1. an O vacancy near the interface of orthorhombic Hf0.5Zr0.5O2(100) on amorphous Al2O3, 5.1 Å into the amorphous Al2O3 from interface 1, total charge 0, reaction: the O vacancy + H2 → 2 H on its cations: r²SCAN (remark: one path at one site in one model; may include a change elsewhere in the stack; not checked against measurements) energy of the final state with respect to the neutral site plus free H2 -1.16 eV